According to DFT (r2SCAN), EuRuGa [P4/nmm] has an avg. Bader vol. (Eu) of 23.2 Å^3, an avg. Bader vol. (Ru) of 21.2 Å^3 and an avg. Bader vol. (Ga) of 21.8 Å^3.